CdS (R3m), started as R3m (form 2) by PET-OMat-S (machine-learned potential) => energy relative to the R3m (form 1) structure 0.22 meV/atom
4H-ZnS (P63mc) by PBEsol => energy relative to the R3m (form 1) structure 0.62 meV/atom